[DD-r²SCANH with spin-orbit coupling] AgGa2AsSe2 (space group I-4m2): calculated electronic band gap = 0.9 eV